1. Cu3ZnV4O14 (P1): r²SCAN+U with the gap of HSE06, with independent particles film extinction coefficient at 193 nm 1.07, 193 nm refractive index (RI) of the film 2.28
2. BiNiSe (F4̄3m, No. 216): r²SCAN+rVV10, with independent particles film extinction coefficient at 193 nm 1.80, 193 nm refractive index (RI) of the film 1.19
3. Bi₃AsTe₆ (R3m, No. 160): r²SCAN with the gap of HSE06, with independent particles film extinction coefficient at 193 nm 1.13, 193 nm refractive index (RI) of the film 1.17
4. MgAgBi (F-43m): r²SCAN+rVV10, with independent particles film extinction coefficient at 193 nm 1.76, 193 nm refractive index (RI) of the film 0.70, film thickness required to reach an optical density of 3 at 193 nm 66 nm
5. PdSb₂ (Pa3̄, No. 205): r²SCAN, with independent particles film extinction coefficient at 193 nm 1.90, 193 nm refractive index (RI) of the film 1.29
6. PdCu₄ (P4₂/m, No. 84): r²SCAN, with independent particles film extinction coefficient at 193 nm 1.62, 193 nm refractive index (RI) of the film 1.13
7. SnSb₂Te₃ (P3m1, No. 156): r²SCAN+rVV10, with independent particles film extinction coefficient at 193 nm 1.46, 193 nm refractive index (RI) of the film 1.32
8. Zr2Hg (I4/mmm): r²SCAN, with independent particles film extinction coefficient at 193 nm 2.11, 193 nm refractive index (RI) of the film 1.11, film thickness required to reach an optical density of 3 at 193 nm 53 nm
9. Pr₆Ga₁₁NbO₂₈ (C2, No. 5): r²SCAN with the gap of HSE06, with independent particles film extinction coefficient at 193 nm 0.36, 193 nm refractive index (RI) of the film 2.26
10. Fe5O(PO4)3 (P21/m): r²SCAN+U with the gap of HSE06, with independent particles film extinction coefficient at 193 nm 0.28, 193 nm refractive index (RI) of the film 1.91
11. Ca₃YMn₃O₃(BO₃)₄ (Pm, No. 6): r²SCAN+U with the gap of HSE06, with independent particles film extinction coefficient at 193 nm 0.22, 193 nm refractive index (RI) of the film 1.98
12. ZrPt₂Cu (Pmmn, No. 59): r²SCAN, with independent particles film extinction coefficient at 193 nm 2.32, 193 nm refractive index (RI) of the film 1.50, film thickness required to reach an optical density of 3 at 193 nm 47 nm
13. HfCuAu (I4mm, No. 107): r²SCAN, with independent particles film extinction coefficient at 193 nm 1.89, 193 nm refractive index (RI) of the film 1.64
14. Ho2Ir2Al (Immm): r²SCAN, with independent particles film extinction coefficient at 193 nm 1.90, 193 nm refractive index (RI) of the film 1.67
15. La₄Bi₃Te (I4/mmm, No. 139): r²SCAN+rVV10, with independent particles film extinction coefficient at 193 nm 2.18, 193 nm refractive index (RI) of the film 1.35
16. Au₄Cd₁₀As (R3̄m, No. 166): r²SCAN, with independent particles film extinction coefficient at 193 nm 1.35, 193 nm refractive index (RI) of the film 0.73